C15 TaV₂
functional: DFT-PBE
density: 10.36 g/cm^3
decomposition energy (negative if stable): 13 meV atom⁻¹
atomisation energy per atom: 6.41 eV per atom
density of states at the Fermi level: 1.80 per eV per atom

LiFeO2 (space group I-42d)
functional: r2SCAN+U
density: 3.58 g/cm^3
experiment: LiFeO2 (cubic, Fm-3m): density 4.368 g/cm³ (single crystal)

RbFePdF₆ (space group Pnma, #62)
functional: r2SCAN+U
density: 4.29 g/cm^3
decomposition energy (negative if stable): 11 meV atom⁻¹

Mn3Pt2CuSb3 (space group Imm2)
functional: DFT-r2SCAN
density: 9.25 g/cm^3
decomposition energy (negative if stable): -1 meV atom⁻¹
atomisation energy per atom: 4.08 eV per atom
density of states at the Fermi level: 0.23 per eV per atom

ThNpF₉ (space group P422, #89)
functional: DFT-r2SCAN
density: 7.73 g/cm^3
decomposition energy (negative if stable): 81 meV atom⁻¹
atomisation energy per atom: 5.55 eV per atom

Na₃Cd₂Bi₃ (space group Cmcm, #63)
functional: DFT (LDA)
density: 6.73 g/cm^3
density of states at the Fermi level: 0.128 per eV per atom

AcNbO₄ (space group P2/c, #13)
functional: DFT-r2SCAN
density: 7.20 g/cm^3
decomposition energy (negative if stable): 23 meV atom⁻¹
atomisation energy per atom: 6.95 eV per atom

TiMoSn (space group P6₃/mmc, #194)
functional: DFT-r2SCAN
density: 8.10 g/cm^3
atomisation energy per atom: 4.49 eV per atom
density of states at the Fermi level: 0.62 per eV per atom